Simulation summary

Crystal, Case, Theory, Remark, QCC C_Q for In-115 [MHz]
"InGaZnO4 (amorphous, low density, 5.24 g/cm³)", "In atom (bonded to 6 O at 2.10 to 2.38 Å), quenched sample no. 5, free of defects", LAK on r2SCAN geometries, "such values missed their lab check, which had only other elements; a learned potential made the glass; the sign means little, as η is near 1", -186